{"formula": "Y3Ni4B4C3", "sg": "I4/mmm", "xc": "r²SCAN+rVV10", "magnetic moment per atom [μB per atom]": 0.00}
{"formula": "rhombohedral S2SbTl", "sg": "R-3m, no. 166", "xc": "r²SCAN+rVV10", "theoretical VBM–CBM gap [eV]": 0.20, "observed": "S2SbTl (P-1): band gap = 1.42 eV (thermal gap, conductivity vs temperature)"}
{"formula": "monoclinic H2K2PbS3", "sg": "C2, no. 5", "xc": "r2SCAN", "crystallographic density Dx [g/cm3]": 3.24, "energy relative to competing phases [meV per atom]": 34, "energy of cohesion [eV atom⁻¹]": 3.07}
{"formula": "CsZn2Sb2", "sg": "I4/mmm", "xc": "r²SCAN+rVV10", "E_form [eV atom⁻¹]": -0.35}